Calculated properties

We ran r²SCAN+rVV10 on monoclinic Rb2LaThS4 [P2/m] and found that its mean ε2 over 800–2500 nm (interband only, no Drude term) is 1.6.
We ran r²SCAN+rVV10 on SrMgSb2 [I4/mmm] and found that its mean ε2 over 800–2500 nm (interband only, no Drude term) is 4.9.
When orthorhombic BaZnSi [Pmmm] is calculated with r2SCAN, the mean ε2 over 800–2500 nm (interband only, no Drude term) is 19.
We ran r2SCAN on monoclinic Sr3Zn2Ge4 [C2/m] and found that its mean ε2 over 800–2500 nm (interband only, no Drude term) is 13.
We ran r2SCAN on orthorhombic YZr2Zn2 [Cmcm] and found that its mean ε2 over 800–2500 nm (interband only, no Drude term) is 36.
When Sr2Ga3Sn [Fmmm] is calculated with r2SCAN, the mean ε2 over 800–2500 nm (interband only, no Drude term) is 14.
When rhombohedral Y8C3NSe3 [R-3m] is calculated with r2SCAN, the mean ε2 over 800–2500 nm (interband only, no Drude term) is 6.0.
When orthorhombic Ti5WRu6 [Immm] is calculated with r2SCAN, the mean ε2 over 800–2500 nm (interband only, no Drude term) is 32.
When hexagonal IrSn [P6/mmm] is calculated with r2SCAN, the mean ε2 over 800–2500 nm (interband only, no Drude term) is 9.0.
When orthorhombic La3Au4Ge4 [Immm] is calculated with r2SCAN, the mean ε2 over 800–2500 nm (interband only, no Drude term) is 29.
We ran r2SCAN on orthorhombic ZrNb3Ru4 [Pmmm] and found that its mean ε2 over 800–2500 nm (interband only, no Drude term) is 33.
We ran r2SCAN on tetragonal YNi2Al5 [I4/mmm] and found that its mean ε2 over 800–2500 nm (interband only, no Drude term) is 26.
We ran r2SCAN on HfAsS [Immm] and found that its mean ε2 over 800–2500 nm (interband only, no Drude term) is 9.3.
When monoclinic Pd8In2Sb [C2/m] is calculated with r2SCAN, the mean ε2 over 800–2500 nm (interband only, no Drude term) is 26.
When orthorhombic FeRhAu [Cmcm] is calculated with r2SCAN, the mean ε2 over 800–2500 nm (interband only, no Drude term) is 45.
When monoclinic Ba3Pd4P4 [C2/m] is calculated with r2SCAN, the mean ε2 over 800–2500 nm (interband only, no Drude term) is 19.